DFT results

| Formula | System | Theory | Remark | Average ICOHP of the H-N bonds for added H coordinated to 1 N [eV] | Mean H-N bond order (ICOBI) for added H bonded to 1 N |
|---|---|---|---|---|---|
| GaN(10-10), with one NH2 on each top Ga and one H on each top N, after adsorbing 4.1 HF per nm² | 0.99 nm² cell | r²SCAN+rVV10 | from a provisional projection | -8.80 | 0.88 |
| restructured low-cristobalite SiO2(101) carrying NH2, after uptake of 4.9 HF nm⁻² | 1.63 nm² surface cell | r²SCAN+rVV10 | from a provisional projection; the surface is metastable, as it has a lower form | -8.71 | 0.83 |